At the HSE06 ΔSCF level, a Si atom (bonded to 2 O at 1.62 Å, 1 N at 1.70 Å and 1 Si at 2.39 Å; bonded to the added N; 0.9 Å into the Si from the interface) at a regular Si-Si bond with added NH (charge 0; 1.4 Å into the Si from the interface) in a stack of SiO$_{2}$-covered Si(001) (model #2) (remark: atoms' shifts narrowly missed their lab check; one small model of the interface; the frozen core made Si's shifts 12% too large in test molecules) shows a Si 2p core-level shift relative to the same atom in the defect-free structure of 0.34 eV. At the PBEsol ΔSCF on HSE06 geometries level, a Si atom (bonded to 3 O at 1.62 to 1.69 Å and 1 C at 1.85 Å; 2.6 Å from the defect's centre; 0.9 Å into the amorphous SiO2 from the interface at the C face (000-1) of 4H-SiC) at an O vacancy (charge +2; 1.7 Å into the amorphous SiO2 from the interface at the C face (000-1) of 4H-SiC) in a stack of SiO2 on the polar faces of 4H-SiC (remark: atoms' shifts narrowly missed their lab check; one small model of the interface; the frozen core made Si's shifts 12% too large in test molecules) shows a Si 2p core-level shift relative to the same atom in the defect-free structure of 0.52 eV, a contribution of initial-state effects to the silicon 2p XPS shift compared with the same atom without the defect of 0.71 eV and a core-hole screening contribution to the Si 2p shift with respect to the same atom in the absence of the defect of -0.19 eV. At the HSE06 ΔSCF on r2SCAN geometries level, the arsenic–carbon complex (AsSi–CSi) in Si (charge -1, atom: Si with 1 C at 1.87 Å and 3 Si at 2.34 to 2.42 Å, 1.9 Å from the defect) (remark: such values missed their lab check; one k-point can split like atoms by about 0.3 eV; the frozen core may make Si's shifts 10 to 20% too large) shows a Si 2p binding energy shift with respect to the pristine bulk of -0.03 eV. According to PBEsol ΔSCF on HSE06 geometries, a Si atom (bonded to 4 O at 1.58 to 1.66 Å; 2.6 Å into the amorphous SiO2 from the SiO2/HfO2 interface nearest the channel's upper face) in a stack of HfO2/SiO2 on Si(001) (model 2) (remark: atoms' shifts narrowly missed their lab check; one small model of the interface; the frozen core made Si's shifts 12% too large in test molecules; includes this model's interface dipole) has a core-level shift (CLS) of Si 2p from its mean binding energy at interior sites of the silicon layer of 3.40 eV, an initial-state shift ΔE$_{B}$ of the Si 2p level relative to its mean in the interior of the silicon of 1.46 eV and a ΔBE(Si 2p) from final-state screening (vs. silicon interior average) of 1.94 eV.